Simulation summary

The F–Mg complex (F$_{O}$–Mg$_{In}$) in c-indium sesquioxide (charge +1, spin 1/2, on the In site with 6 O at a mean 2.18 Å, about C1 symmetry, nucleus: In with 6 O at 2.13 to 2.30 Å, 4.83 Å from the atom with the most spin) was studied in DFT-HSE06, where its quadrupole coupling eQVzz/h of ¹¹⁵In equals -99.4 MHz, its field-gradient asymmetry η equals 0.88, its net spin on the atom (in its Voronoi cell) equals 0.000 electrons, its net s spin on the atom (in its PAW sphere) equals -0.002 electrons and its net d spin on the atom (in its PAW sphere) equals 0.002 electrons.